r2SCAN+rVV10 with HSE06 band edges predicts that Cs_Pr in CsPrS₂ (R-3m) (in the growth that favours it most) (remark: further charges may be stable) has a formation energy with Fermi level at valence band top (charge -1) of 3.64 eV and a formation energy with Fermi level at valence band top (charge -2) of 4.74 eV.
r2SCAN+rVV10 predicts that BaSrCa₂S₄ (Imma) has a nearest neighbours (Ca–S) of 2.86 Å, a nearest neighbours (Sr–S) of 3.03 Å and a nearest neighbours (Ba–S) of 3.08 Å.
r2SCAN with HSE06 band edges predicts that N on O's site in Sr2YTaO6 (P21/c) (site 4e at 0.35 0.23 0.04) (remark: further charges may be stable) has a unpaired electrons (charge +3) of 0.00, a unpaired electrons (charge +2) of 1, a unpaired electrons (charge 0) of 1 and a unpaired electrons (charge -1) of 0.00.
r2SCAN with HSE06 band edges gives V_Si in SrGa₂Si₂O₈ (P2₁/c) (site 4e at 0.45 0.7 0.06) a transition level above valence band (+2/+1) of 0.73 eV, a transition level below conduction band (+2/+1) of 5.24 eV, a transition level above valence band (+1/0) of 1.95 eV, a transition level below conduction band (+1/0) of 4.01 eV, a transition level above valence band (0/-1) of 2.96 eV and a transition level below conduction band (0/-1) of 3.01 eV.